[DFT-r2SCAN] germanium (Ge), Sb_Ge-H_i associate, 0 charge state, lattice parameters fixed at experimental values (remark: such values missed their lab check; one k-point can split like atoms by about 0.3 eV): initial-state Ge 2p BE shift vs. the perfect crystal (avg. of 3 atoms, 6.2 Å from defect center) = -0.13 eV